Simulation summary

We ran HISS on tetragonal Pt2Ni2CuRu3 (space group No. 107) and found that its D(E) averaged from about 0.2 eV below to about 0.2 eV above E_F is 0.823 states/eV per atom.
When tetragonal LaMnIn5 (space group No. 123) (+1% biaxial strain in (100), no Poisson relaxation) is calculated with PBEsol+DMFT, the maximum long-time d-shell magnetic moment in the paramagnetic phase is 2.986 Bohr magnetons and the largest instantaneous d-shell moment m_inst is 3.247 Bohr magnetons.
We ran DFT-r2SCAN on SrSnZr2O6 (space group R3) and found that its crystal density is 5.050 g cm⁻³.
When rhombohedral Mn2Fe2Ni3 (space group No. 160) is calculated with PET-OMat-S (machine-learned potential), the modulus of rigidity (Hill average) is 93.96 GPa, the aggregate Young's modulus Y (VRH) is 227.6 GPa, the elastic stiffness coefficient c11 is 285.6 GPa, the elastic stiffness coefficient c12 is 77.64 GPa, the elastic stiffness coefficient c13 is 29.88 GPa and the elastic stiffness coefficient c33 is 336.9 GPa.
We ran DFT-PBEsol on hexagonal Sc4InSnC2 (space group No. 187) and found that its min. optical phonon freq. at Γ (imag. as negative) is 58.24 1/cm.
When trigonal Sr2MgSe3 (space group No. 164) is calculated with DFT-PBEsol, the effective mass of electrons is 0.39 m0.
When tetragonal FeGe2 (space group No. 140) (+0.75% [001] uniaxial strain) is calculated with DFT-PBEsol, the 589 nm reflectivity is 49.39 %, the 589 nm refractive index is 3.905, the optical extinction coefficient at a wavelength of 589 nm is 2.608, the 193 nm refractive index is 1.198 and the optical extinction coefficient at a wavelength of 193 nm is 3.083.
We ran PET-MAD-S 1.6 (machine-learned potential) on trigonal NaBaLaBr6 (space group No. 143) (+1% (0001) biaxial strain) and found that its strain energy E_s is 0.814 meV atom⁻¹ and its mean in-plane stress σ_∥ (positive = tensile) is 0.415 GPa.
When tetragonal FePtPdNi5 (space group No. 123) is calculated with DFT (LDA), the magnetization M is 0.79 Bohr magnetons per atom.
We ran DFT-PBEsol on PdGeS (space group Pca21) and found that its theoretical direct gap E_g,dir is 0.678 eV.
We ran DFT-r2SCAN on tetragonal Nb5MnIr4 (space group No. 123) and found that its cell volume per atom is 15.6 Å³ per atom.
Experimentally, unstrained WC (P-6m2) has a band gap of 0 eV (a metal, no gap). We ran DFT-HSE06 on hexagonal WC (+1.5% biaxial strain in (11-20), no Poisson relaxation) and found that its theoretical band-gap energy is 0.00 eV.
We ran PET-OMAD-S (machine-learned potential) on tetragonal Mo3Pd2 (space group No. 139) (remark: without LO-TO splitting) and found that its highest optical phonon frequency at Γ is 245 1/cm.
We ran SevenNet-l3i5 (machine-learned potential) on tetragonal Fe7Pd9 (space group No. 139) (+1% biaxial strain in (110), no Poisson relaxation) (remark: not the ground state; doubtful: it relaxed to a cell whose proportions differ from the given one's by over 8%) and found that its strain energy E_s is 3.635 meV atom⁻¹ and its mean in-plane stress σ_∥ (positive = tensile) is 4.094 GPa.
We ran DFT-r2SCAN on rhombohedral MgLa2CrO6 (space group No. 148) (+0.8% (0001) biaxial strain) and found that its magnetization M is 0.20 Bohr magnetons per atom.
When tetragonal BaLuMn2O6 (space group No. 123) is calculated with DFT-r2SCAN, the magnetization M is 0.70 Bohr magnetons per atom.
When tetragonal La2Rh4GaAl3 (space group No. 115) is calculated with AM05, the D(E) averaged from about 0.2 eV below to about 0.2 eV above E_F is 0.547 states/eV per atom.
When tetragonal BaSrCa2As2O (space group No. 107) is calculated with DFT-PBEsol, the cell volume per atom is 25.1 Å³ per atom.
We ran DFT-PBEsol on monoclinic Sc6BC (space group No. 10) (+1.6% (001) biaxial strain) and found that its cell volume per atom is 20.2 Å³ per atom.
We ran DFT (LDA) on monoclinic Pb2MgZnTe4 (space group No. 6) and found that its hole eff. mass (directional harmonic avg.) is 0.478 m0.
When triclinic Cd4ZnHgS6 (space group No. 1) is calculated with SevenNet-0+D3(BJ) (machine-learned potential), the min. optical phonon freq. at Γ (imag. as negative) is 37.76 1/cm.
We ran DFT-PBEsol on monoclinic Mn5B2 (space group No. 15) (+2% [010] uniaxial strain) and found that its cell volume per atom is 9.2 Å³ per atom.
When PbSrBiSbO6 (space group F-43m) is calculated with DFT-HSE06, the E_f is -1.56 eV atom⁻¹.
When tetragonal NpPd2Ge2 (space group No. 139) is calculated with DFT-PBEsol, the cell volume per atom is 17.7 Å³ per atom.
When AuSnBi (space group R-3m) is calculated with rVV10, the D(E) averaged from about 0.2 eV below to about 0.2 eV above E_F is 0.456 states/eV per atom, the modulus of rigidity (Hill average) is 6.04 GPa, the aggregate Young's modulus Y (VRH) is 17.26 GPa, the total energy with respect to the I4mm structure is 22.33 meV atom⁻¹, the ν_VRH is 0.429 and the longitudinal sound velocity v_l (polycrystalline) is 2.234 km s⁻¹.
When Sn3Si3N8 (space group C2) (+1.5% uniaxial strain along [001], other dimensions held) is calculated with DFT-HSE06, the theoretical direct gap E_g,dir is 2.855 eV, the strain energy E_s is 2.237 meV atom⁻¹ and the stress along the uniaxial loading direction (positive for tension) is 4.183 GPa.
We ran MACE-MPA-0 (machine-learned potential) on monoclinic NiCu9 (space group No. 8) (-3% [001] uniaxial strain) and found that its cell volume per atom is 11.8 Å³ per atom.
We ran PET-OMAD-S (machine-learned potential) on monoclinic ZrW2TiC4 (space group No. 12) (+1.6% (001) biaxial strain) and found that its strain energy E_s is 9.654 meV atom⁻¹ and its mean in-plane stress σ_∥ (positive = tensile) is 8.826 GPa.
We ran DFT (LDA) on monoclinic Mo3SSe5 (space group No. 8) (+1.5% (001) biaxial strain) and found that its theoretical direct gap E_g,dir is 1.361 eV.
We ran MACE-MPA-0 (machine-learned potential) on orthorhombic YNiCu (space group No. 51) and found that its cell volume per atom is 18.1 Å³ per atom.
We ran HSEsol on rhombohedral CrRuIrGa (space group No. 160) (+1% [1-100] uniaxial strain) (remark: doubtful: the result may have an error that comes from the set-up or the analysis) and found that its max. atomic spin moment m_s is 2.655 Bohr magnetons.
When monoclinic Na4Y2ScInSe8 (space group No. 12) is calculated with DFT-HSE06 (remark: doubtful: it includes the strain energy of another functional's geometry), the E_f is -1.64 eV atom⁻¹.